Simulation summary

Formula; Symmetry; Theory; Result
BaTiGe2O7; C2; r²SCAN; "rms atomic displacement of barium per Cartesian direction at 0 K 0.036 Å; rms atomic displacement of titanium per Cartesian direction at 0 K 0.040 Å; rms atomic displacement of germanium per Cartesian direction at 0 K 0.035 Å; rms atomic displacement of oxygen per Cartesian direction at 0 K 0.059 Å"
Mn(OH)Cl; Pnma; r²SCAN+U+rVV10; "rms atomic displacement of manganese per Cartesian direction at 0 K 0.053 Å; rms atomic displacement of oxygen per Cartesian direction at 0 K 0.063 Å; rms atomic displacement of hydrogen per Cartesian direction at 0 K 0.147 Å; rms atomic displacement of chlorine per Cartesian direction at 0 K 0.059 Å"